First-principles data

With r²SCAN, we obtain for MgHf<sub>2</sub>Mo [No. 123] a V<sub>zz</sub> at the Mg nucleus of -0.41 ×10²¹ V/m², a η<sub>Q</sub>(Mg) of 0.00, a size of the Mg NMR quadrupolar coupling C<sub>Q</sub> of 1.98 MHz, a highest nuclear quadrupole resonance frequency of magnesium of 0.595 MHz, a V<sub>zz</sub> at the Hf nucleus of 11.8 ×10²¹ V/m² and a η<sub>Q</sub>(Hf) of 0.00.
With r²SCAN, we obtain for TiTa<sub>4</sub>Se<sub>8</sub> [No. 194] a V<sub>zz</sub> at the Ti nucleus of 4.65 ×10²¹ V/m², a η<sub>Q</sub>(Ti) of 0.59, a size of the Ti NMR quadrupolar coupling C<sub>Q</sub> of 27.8 MHz and a highest nuclear quadrupole resonance frequency of titanium of 5.74 MHz.
Calculations on Ba<sub>4</sub>AgAuO<sub>6</sub> [No. 63] with r²SCAN yield a V<sub>zz</sub> at the Ag nucleus of -20.0 ×10²¹ V/m² and a η<sub>Q</sub>(Ag) of 0.17.
Calculations on Ba<sub>4</sub>YMo<sub>3</sub>O<sub>12</sub> [No. 71] with r2SCAN+U yield a V<sub>zz</sub> at the Ba nucleus of -2.32 ×10²¹ V/m², a η<sub>Q</sub>(Ba) of 0.78, a size of the Ba NMR quadrupolar coupling C<sub>Q</sub> of 13.3 MHz, a highest nuclear quadrupole resonance frequency of barium of 7.27 MHz, a V<sub>zz</sub> at the Y nucleus of 2.71 ×10²¹ V/m² and a η<sub>Q</sub>(Y) of 0.08.